Simulation summary

Compound	Space group	Method	Remark	Result
palladium diarsenide	Pnnm	r2SCAN meta-GGA	-	interband contribution to ε_2 at 0.5 eV 9.5; interband contribution to ε_2 at 0.75 eV 25; interband contribution to ε_2 at 1 eV 33; interband contribution to ε_2 at 1.25 eV 29; interband contribution to ε_2 at 1.5 eV 32; interband contribution to ε_2 at 2 eV 25
SrGe₂O₅	Cmce	r2SCAN meta-GGA	-	per-atom electron population of the occupied Ge(4s) states 0.6; centroid of the occupied Ge 4s PDOS (E_VBM = 0) -7.81 eV; per-atom electron population of the occupied Ge(4p) states 1.0; centroid of the occupied Ge 4p PDOS (E_VBM = 0) -4.71 eV; per-atom electron population of the occupied O(2p) states 5.1; centroid of the occupied O 2p PDOS (E_VBM = 0) -2.74 eV
MgAg₅Zn₆	Immm	r2SCAN meta-GGA	-	wavelength at the reflectance minimum 490 nm; reflectivity at the bottom of the spectral dip 70 %
Cs2TiBr6	Fm-3m	r2SCAN+rVV10	-	computed direct gap E_g^dir 1.82 eV
Ti₄NbPd₃	P4/mmm	r2SCAN meta-GGA	-	resistivity × MFP, worst axis 27.8 ×10⁻¹⁶ Ω m²
Pt2CuGe	Cmcm	r2SCAN meta-GGA	-	plasma energy ħω_p 6.21 eV; square root of the mean-square Fermi velocity 8.46 ×10⁵ m/s; figure of merit ρ_0λ 11.3 ×10⁻¹⁶ Ω m²; smallest intraband plasma frequency 5.35 eV; max. plasma freq. 6.67 eV; ρλ product along the best axis 9.67 ×10⁻¹⁶ Ω m²
AgAu6	P4/mmm	r2SCAN meta-GGA	-	computed band gap including spin-orbit coupling 0.00 eV
K₃VTe₄	I4̄3m	r2SCAN+rVV10	-	minimum V–Te interatomic distance 2.51 angstrom; minimum K–Te interatomic distance 3.42 angstrom
CH₃NH₃SnI₃	Pm	r2SCAN+rVV10 shifted to the HSE06 gap	-	refractive index n_b at 589 nm 2.95; refractive index along a* (λ = 589 nm) 2.99; refractive index along the c axis at 589 nm 3.02
Rb₃TlO₃	P2₁/c	r2SCAN meta-GGA	-	per-atom electron population of the occupied Rb(4p) states 5.9; centroid of the occupied Rb 4p PDOS (E_VBM = 0) -9.99 eV; per-atom electron population of the occupied Tl(6s) states 1.0; centroid of the occupied Tl 6s PDOS (E_VBM = 0) -4.48 eV; per-atom electron population of the occupied Tl(6p) states 0.9; centroid of the occupied Tl 6p PDOS (E_VBM = 0) -1.85 eV
Mg₃TiPt₄	P4/mmm	r2SCAN meta-GGA	-	magnetic moment per atom 0.09 μB/atom
La₂SiTe	R3̄m	r2SCAN+rVV10	-	elastic shear modulus 32.9 GPa; E-modulus 82.8 GPa; Poisson's ratio 0.26; D_calc 5.55 g cm⁻³; K 56.7 GPa; A^U 1.3
Ca₂MgGa₃Al₄	P4̄m2	r2SCAN meta-GGA	metallic, and in good metals electrons carry most of the heat	bulk-to-shear modulus ratio 1.57; longitudinal speed of sound 5.66 km/s; transverse wave speed c_T 3.32 km/s; v_m 3.68 km/s; Debye temperature θ_D 400 K; minimum lattice thermal conductivity κ_min 0.91 W/mK
Mg2CoSn2	C2/c	r2SCAN meta-GGA	-	principal component of the electric field gradient at the magnesium site 1.13 ×10²¹ V/m²; η of the EFG at Mg 0.38; Mg NQCC (absolute value) 5.45 MHz; position of the highest-frequency peak in the magnesium NQR spectrum 1.59 MHz; principal component of the electric field gradient at the cobalt site -4.15 ×10²¹ V/m²; η of the EFG at Co 0.74
TlMoH₂Cl₈	P1̄	r2SCAN+U+rVV10	-	heat of formation -0.85 eV atom⁻¹
AgTiTeO6	C2/c	r2SCAN meta-GGA	-	per-atom electron population of the occupied Ag(4d) states 9.4; centroid of the occupied Ag 4d PDOS (E_VBM = 0) -2.64 eV; per-atom electron population of the occupied Ti(3d) states 1.9; centroid of the occupied Ti 3d PDOS (E_VBM = 0) -3.50 eV; per-atom electron population of the occupied Te(5s) states 0.7; centroid of the occupied Te 5s PDOS (E_VBM = 0) -9.69 eV